First-principles data

When the transition structure for CoHBr(CO)2(NO) formation from Co(CO)2(NO) and HBr by gas-phase oxidative addition (singlet path) is calculated with ωB97X-D3(BJ) (remark: spin-contaminated), the interatomic distance R(Br-H) of the cleaving bond is 1.85 Å, the Mayer bond order of the scissile bromine–hydrogen bond is 0.31, the length of the developing cobalt–bromine bond is 2.41 Å, the Mayer bond order of the forming Co-Br bond is 0.70, the length of the developing cobalt–hydrogen bond is 1.50 Å and the Mayer bond order of the forming Co-H bond is 0.56. We ran ωB97X-D3(BJ) on the gas-phase oxidative addition of HBr to Ni(CO)3 to form NiHBr(CO)3 and found that its r_Br–H (broken bond, product geometry) is 3.79 Å, its Mayer bond index for the cleaved Br-H bond in the product is 0.06, its new Ni–Br bond length in the product is 2.35 Å, its Ni–Br Mayer bond order in the product (new bond) is 0.82, its new Ni–H bond length in the product is 1.44 Å and its Ni–H Mayer bond order in the product (new bond) is 0.80. When the gas-phase oxidative addition of HBr to Pt(CH3)2(CO)2 to form PtH(CH3)2Br(CO)2 is calculated with ωB97X-D3(BJ) (remark: the path may end in a higher isomer of the product), the r_Br–H (broken bond, product geometry) is 4.11 Å, the Mayer bond index for the cleaved Br-H bond in the product is 0.13, the new Pt–Br bond length in the product is 2.55 Å, the Pt–Br Mayer bond order in the product (new bond) is 0.60, the new Pt–H bond length in the product is 1.56 Å and the Pt–H Mayer bond order in the product (new bond) is 0.80.